Task: estimate the r2SCAN+rVV10 result for CrLiCs₂Cl₆ [Fm3̄m, no. 225].
Answer: largest atomic moment 2.71 μB, magnetisation 0.00 T and lead of parallel spins over the best other order -2 meV per magnetic atom